Simulation summary

Within LDA, CsRbCl2 in P-3m1 (+1% biaxial strain in the (0001) plane) is found to have an energy relative to the unstrained cell of 0.584 meV/atom and a mean in-plane stress, positive in tension of 0.266 GPa. Within PET-OMAD-S (machine-learned potential), hexagonal Cu₂MgO₄V in P6̄m2 (under biaxial strain of -1% in the (0001) plane) is found to have an energy relative to the unstrained cell of 1.642 meV/atom and a mean in-plane stress, positive in tension of -2.523 GPa. Within PBEsol, monoclinic LiNbO₃ in C2/m (-0.8% [010] uniaxial strain) is found to have an energy relative to the unstrained cell of 0.409 meV/atom and a uniaxial stress, positive in tension of -1.253 GPa. Within PBE, MgCd2PAs in P3m1 (+3.6% uniaxial strain along [11-20], other dimensions held) is found to have an energy relative to the unstrained cell of 7.217 meV/atom and a uniaxial stress, positive in tension of 2.803 GPa. PtCu3Al4 in P4/mmm (+3% biaxial strain in the (001) plane) was studied in EAM (force field), where its energy relative to the unstrained cell equals 7.833 meV/atom and its mean in-plane stress, positive in tension equals 2.987 GPa. rock-salt CsI (under biaxial strain of -3% in the (001) plane) was studied in PBEsol, where its energy relative to the unstrained cell equals 10.13 meV/atom and its mean in-plane stress, positive in tension equals -1.041 GPa. orthorhombic ordered Ta₀.₅Nb₀.₅N in Pmma (+0.5% [010] uniaxial strain) was studied in PET-OMat-S (machine-learned potential), where its energy relative to the unstrained cell equals 0.335 meV/atom and its uniaxial stress, positive in tension equals 2.040 GPa. tetragonal ordered In₀.₅Sc₀.₅N in P4̄m2 (under biaxial strain of +1% in the (001) plane) was studied in SevenNet-l3i5+D3(BJ) (machine-learned potential), where its energy relative to the unstrained cell equals 1.086 meV/atom and its mean in-plane stress, positive in tension equals 1.158 GPa. Within MACE-MPA-0 (machine-learned potential), monoclinic FeNiS₄ in P2/m (-0.5% [100] uniaxial strain) is found to have an energy relative to the unstrained cell of 0.184 meV/atom and a uniaxial stress, positive in tension of -0.832 GPa. Within PET-MAD-S 1.6 (machine-learned potential), hexagonal MoN₆Ta₅ in P6̄m2 (under biaxial strain of +1.2% in the (0001) plane) is found to have an energy relative to the unstrained cell of 6.023 meV/atom and a mean in-plane stress, positive in tension of 7.407 GPa. trigonal ordered ZnS₀.₅Se₀.₅ in P3m1 (+0.75% [112̄0] uniaxial strain) was studied in Stillinger-Weber (force field), where its energy relative to the unstrained cell equals 0.317 meV/atom and its uniaxial stress, positive in tension equals 0.572 GPa. α-LiAlO2 in R-3m (+2.4% biaxial strain in the (0001) plane, other dimensions held) was studied in rigid-ion Morse (force field), where its energy relative to the unstrained cell equals 15.32 meV/atom and its mean in-plane stress, positive in tension equals 12.17 GPa.